At the r²SCAN-D4/SMD//B3LYP-D4 level, the aqueous cleavage of the Si-Si bond of Si(SiH3)2(OH)-SiH3 (a cluster model of silicon) by water (1 further explicit water, in pure water, direct path with no adduct) (remark: this method missed its lab check) shows an effective activation Gibbs energy at 25 °C (maximum rise above the lowest preceding minimum, reactants included) of 126.5 kJ mol⁻¹ and a log10 of the reaction rate per bond in 1/s from the Eyring equation for pure water at 25 °C of -9.4.
According to DD-PBE0 on HSE06 geometries, the C-F pair (C_O–F_O) in β-gallium sesquioxide [C2/m, #12] (charge 0, spin 1/2, on the O site with 3 Ga at a mean 1.91 Å and the O site with 3 Ga at a mean 1.87 Å, about C1 symmetry, nucleus: O with 3 Ga at 1.84 to 1.95 Å, 2.81 Å from the atom with the most spin) (remark: this charge is never the stable one) has an a_iso(¹⁷O) of -26.9 MHz, an electron–nuclear dipolar coupling constant T for ¹⁷O (A∥ = A_iso + 2T) of -6.29 MHz, a ¹⁷O CQ of 6.49 MHz and a net spin within the atom's Voronoi cell of 0.044 electrons.
According to PBE0-D3(BJ)//ωB97X-D3(BJ), the gas-phase dissociative electron attachment e⁻ + SiCl(NMe2)2 → Si(NMe2)2 + Cl⁻ (remark: not checked against measurements) has a 0 K thermochemical limit for the reaction of -0.47 eV.
At the r²SCAN+rVV10 level, the band of the Ge-H stretch of GeH bonded to three Si (mixed with the Ge-H stretch of GeH bonded to Ge and two Si; one mode per cell) on H/Si0.5Ge0.5(100)-(2×1) with two H per dimer (one on each atom) (in-plane cell area of 1.2 nm²) (remark: one random arrangement of the alloy) shows an avg. bond length (stretching bonds) of 1.539 Å, an interatomic force constant along the bond axis, from the Cartesian Hessian of 15.0 eV/Å² and a participation of the named motion in the band of 72 %.